Crystal	Symmetry	Case	Theory	Remark	Substitution energy [eV]
tetragonal CdSiP2	I-42d	Br_P defect, on 1 of 16 sublattice sites	r²SCAN	-	1.66
monoclinic Rb2Po3	Cc	Cs_Rb defect (site 2 of 2), on 1 of 12 sublattice sites	HSE06	doubtful: it includes the strain energy of another functional's geometry	-0.06